{"formula": "Ca2Hf2O3S3", "sg": "Fmm2, no. 42", "xc": "r²SCAN", "remark": "doubtful", "mh* (harmonic average over directions) [m_e]": 0.780}
{"formula": "Cs2NaIrO6", "sg": "Fm-3m", "xc": "GGA-PBEsol", "remark": "doubtful", "mh* (harmonic average over directions) [m_e]": 4.736}